Within HSE, Nb_Mo point defect in suspended monolayer 2H-MoSe₂ (remark: a lower bound, as the guest's own compounds aren't counted; not checked against measurements) is found to have a formation energy of the neutral defect, Mo-rich, relative to body-centred cubic Nb of -0.47 eV and a formation energy of the neutral defect, Se-rich, relative to body-centred cubic Nb of -2.78 eV.
P at the (11-23)[1-100] symmetric tilt grain boundary in hcp Ru (substituting for Ru, 3.63 solute atoms per nm²) was studied in LAK + Landauer transport (remark: the same calculation in r2SCAN missed its lab check on pure metals' clean boundaries; the solute changed the boundary's structure; may not be converged), where its RA_doped − RA_clean equals 0.209 fΩ m², its area-specific resistance equals 0.866 fΩ m², its mean electron reflectance equals 60.2 % and its areal Landauer conductance equals 0.6953 ×10¹⁵ S/m².